crystal; case; theory; remark; segregation energy from its most stable form, which pushes one Co off its site into an interstice, in bulk CoSi2 (negative if bound) (most stable site) [eV]
interstitial F atom at the Ti(0001)/CoSi2(111) coincidence interface with Si termination on the CoSi2 side; solute coverage 1 atom per 0.86 nm², 7:12 coincidence cell, 10.9° rotation, Ti strained -2.2% and -2.2%; RPBE; "not checked against measurements; an idealized interface, with no sites tried inside the Ti; the partner has distorted; it has slipped into the other material's first layer; the interface was relaxed in a higher electronic state"; -2.87
B interstitial at the Σ5 (310)/[001] symmetric tilt GB in CoSi2 (fluorite structure); 1 solute atom per 0.89 nm²; GGA-PBEsol; "not checked against measurements; it's nearly two separate defects in one place"; -0.88